Simulation summary

- Ni2S3 [R-3c]: DFT-r2SCAN wavelength (dip in reflectance) 670 nm, reflectance (dip in reflectance) 51 %
- TiFe2Sr3O9 [P-3m1]: r2SCAN+U wavelength (dip in reflectance) 600 nm, reflectance (dip in reflectance) 14 %
- Pd4Mg3Si [I4/mmm]: DFT-r2SCAN wavelength (dip in reflectance) 460 nm, reflectance (dip in reflectance) 32 %
- CaIrP [P213]: DFT-r2SCAN wavelength (dip in reflectance) 700 nm, reflectance (dip in reflectance) 44 %
- ZnSrSb2 [I4/mmm]: r2SCAN+rVV10 wavelength (dip in reflectance) 630 nm, reflectance (dip in reflectance) 26 %
- IrNiLaAs2 [P4/nmm]: DFT-r2SCAN wavelength (dip in reflectance) 530 nm, reflectance (dip in reflectance) 35 %
- Au2PdMg4Li [R-3m]: DFT-r2SCAN wavelength (dip in reflectance) 520 nm, reflectance (dip in reflectance) 51 %
- AlPd3Y3 [Cmcm]: DFT-r2SCAN wavelength (dip in reflectance) 400 nm, reflectance (dip in reflectance) 33 %
- GaZn8Cu6 [R-3]: DFT-r2SCAN wavelength (dip in reflectance) 430 nm, reflectance (dip in reflectance) 52 %
- AlAu6MgBa2 [R-3m]: DFT-r2SCAN wavelength (dip in reflectance) 580 nm, reflectance (dip in reflectance) 56 %
- Co2Tb2I [P6_3/mmc]: DFT-r2SCAN wavelength (dip in reflectance) 660 nm, reflectance (dip in reflectance) 41 %
- AuY4C2Sb [P-6m2]: DFT-r2SCAN wavelength (dip in reflectance) 700 nm, reflectance (dip in reflectance) 43 %
- La2MgIn3 [Fmmm]: DFT-r2SCAN wavelength (dip in reflectance) 390 nm, reflectance (dip in reflectance) 45 %
- NaCl-type terbium bismuthide: r2SCAN+rVV10 wavelength (dip in reflectance) 580 nm, reflectance (dip in reflectance) 41 %
- Al2ZnCu4Fe [P4/mmm]: DFT-r2SCAN wavelength (dip in reflectance) 590 nm, reflectance (dip in reflectance) 48 %
- TiCoRuZn [P4mm]: DFT-r2SCAN wavelength (dip in reflectance) 600 nm, reflectance (dip in reflectance) 51 %
- Mg2AuGa2 [C2/m]: DFT-r2SCAN wavelength (dip in reflectance) 620 nm, reflectance (dip in reflectance) 65 %
- SnCaS2F [P4/nmm]: r2SCAN+rVV10 wavelength (dip in reflectance) 480 nm, reflectance (dip in reflectance) 12 %
- CuIrLa2 [P2_1/m]: DFT-r2SCAN wavelength (dip in reflectance) 420 nm, reflectance (dip in reflectance) 47 %
- ScY2Ca3Te6 [C2/m]: r2SCAN+rVV10 wavelength (dip in reflectance) 650 nm, reflectance (dip in reflectance) 11 %
- Cu2AuGa [Pmmn]: DFT-r2SCAN wavelength (dip in reflectance) 480 nm, reflectance (dip in reflectance) 49 %
- IrCa6Ba2 [Fm-3m]: DFT-r2SCAN wavelength (dip in reflectance) 410 nm, reflectance (dip in reflectance) 41 %
- PtMo3Ta4 [Pmmm]: DFT-r2SCAN wavelength (dip in reflectance) 390 nm, reflectance (dip in reflectance) 50 %
- Ir2TiHf [Cmcm]: DFT-r2SCAN wavelength (dip in reflectance) 390 nm, reflectance (dip in reflectance) 47 %